First-principles data

According to r2SCAN, TiMnSn₄ intermetallic (space group P6₂22) has a highest magnetic moment on any atom of 3.66 μ_B, a saturation magnetization of 0.27 T, an absolute value of the spin polarization at E_F of 12 % and an energy gain of the FM state over the most stable alternative spin configuration of 46 meV per magnetic atom.